Q: What does PBEsol give for Lu3Pd2Ga9 (123) [Immm]?
A: The surface energy is 1.18 J/m2.

Q: What does r2SCAN give for Tb2Pt9Ge3 (11-2) [C2/c]?
A: The surface energy is 1.49 J/m2.

Task: estimate the r²SCAN+rVV10 result for the (10-2) surface of As4S4 [C2/c].
Answer: surface energy 0.19 J/m2

Q: What does r2SCAN give for Lu3In (30-31) [P63/mmc]?
A: The surface energy is 1.13 J/m2.

Q: What does r2SCAN give for La2PdCu3 (100) [Pmma]?
A: The surface energy is 1.17 J/m2.

Q: What does r2SCAN give for the (11-20) surface of BaCO3 [R3m]?
A: The surface energy is 0.52 J/m2.

Task: estimate the r2SCAN result for Zr2Fe3Ni4 (11-1) [C2/m].
Answer: surface energy 2.30 J/m2

Task: estimate the r2SCAN result for Fe11Os5 (101) [P4/mmm].
Answer: surface energy 2.81 J/m2